{"compound": "GaAlSb2", "space_group": "I-42d", "method": "HSE06+D3", "formation energy [eV/atom]": -0.18}
{"compound": "ZnPaGe2", "space_group": "P4/mmm", "method": "r2SCAN", "formation energy [eV/atom]": -0.36}
{"compound": "β-Tl", "system": "no spin", "method": "r²SCAN+rVV10", "formation energy [eV/atom]": 0.01}
{"compound": "CuC2H4SI", "space_group": "P-1", "method": "r²SCAN+rVV10", "formation energy [eV/atom]": -0.15}